Calculated properties

Formula; System; Functional; Remark; Quadrupole coupling C_Q of ⁶⁷Zn [MHz]
InGaZnO₄ with an amorphous structure; Zn atom (bonded to 4 O at 1.92 to 2.10 Å), no defects, quench #8; r²SCAN with semicore states; "such values missed their lab check; a learned potential made the glass"; 28.7